Computed values

Within r²SCAN-D4//ωB97X-D3(BJ), the gas-phase dissociation Ru(EtCp)Me → Ru(EtCp) + CH3 (remark: not checked against measurements) is found to have a BDE at 0 K of 2.94 eV.